DFT results

Ga2Mg3Zn [#65]; DFT (r2SCAN); volume-specific absorption cross-section σ_abs/V of a small sphere in H₂O (400–700 nm) 8.6 μm²/μm³; volume-specific absorption cross-section σ_abs/V of a small sphere in H₂O (700–1350 nm) 1.6 μm²/μm³
CeVO4 [I41/amd]; r2SCAN+U shifted to the HSE06 gap; theoretical blueshift of the absorption onset from the bandgap 0.43 eV; direct absorption onset at α = 10 μm⁻¹ 2.71 eV; α at 589 nm (direct transitions only) 0.014 per μm; ideal solar cell efficiency η (thickness L = 0.5 μm, direct absorption) 10.4 %
K3Tl2US6 [P-1]; hybrid DFT (HSE06); theoretical minimum direct band gap 0.76 eV
AlCoLiV [#216]; hybrid DFT (HSE06); theoretical band-gap energy 0.96 eV
CrSeS [P-3m1]; r2SCAN+rVV10; number of electrons in occupied 3d states per Cr atom 5.0; normalized first moment of the occupied Cr 3d projected density of states about the VBM -2.30 eV; number of electrons in occupied 4p states per Se atom 4.3; normalized first moment of the occupied Se 4p projected density of states about the VBM -3.09 eV; number of electrons in occupied 3p states per S atom 4.4; normalized first moment of the occupied S 3p projected density of states about the VBM -3.12 eV
Fe5Si2V [#166]; DFT (r2SCAN); Vzz at the V nucleus -0.01 ×10²¹ V/m²; Vzz at the Si nucleus 0.02 ×10²¹ V/m²
O8S2TlV [#148]; hybrid DFT (HSE06); size of the largest magnetic moment inside any vanadium atomic sphere 1.58 μB
Al4Pr3Si6 [#164]; DFT (r2SCAN); number of electrons in occupied 5d states per Pr atom 2.3; centre of gravity of the occupied Pr 5d states with respect to the Fermi energy -2.69 eV; number of electrons in occupied 3p states per Al atom 1.9; centre of gravity of the occupied Al 3p states with respect to the Fermi energy -4.83 eV; number of electrons in occupied 3p states per Si atom 3.0; centre of gravity of the occupied Si 3p states with respect to the Fermi energy -3.47 eV